{"formula": "Cr3Mn3O8", "sg": "C2/m", "case": "neutral Cr vacancy (site 2 of 2), 28-atom cell", "xc": "r2SCANh", "remark": "not the ground state; doubtful", "calculated widest gap near the Fermi level [eV]": 0.689, "calculated gap between filled and empty levels [eV]": 0.689}
{"formula": "O1-nickel dioxide", "case": "Cu at the Ni position (Cu_{Ni}), 1 in 9", "xc": "B3PW91", "remark": "doubtful", "calculated widest gap near the Fermi level [eV]": 0.735}
{"formula": "Ca2Al2Se5", "sg": "#164", "case": "neutral Ca vacancy defect (Vac_{Ca}), 36-atom cell", "xc": "HSE06+D3(BJ)", "remark": "doubtful: the moment doesn't fit the electron count, so bands are partly filled on this k-mesh", "calculated widest gap near the Fermi level [eV]": 1.238, "calculated gap between filled and empty levels [eV]": 0.000, "net spin moment of the cell [μB]": 1, "largest spin moment on one atom [μB]": 0.250}
{"formula": "1T-HfS2", "sg": "P-3m1", "case": "Ga substituting for Hf, 1 in 9", "xc": "LDA", "calculated widest gap near the Fermi level [eV]": 0.446, "calculated gap between filled and empty levels [eV]": 0.000, "lab value": "HfS2 (P-3m1): band gap = 1.96 eV (n-type)"}